First-principles data

Task: estimate the PET-MAD-S 1.6 (machine-learned potential) result for HfTiCSi (Pmc2_1).
Answer: ΔE_f -0.44 eV per atom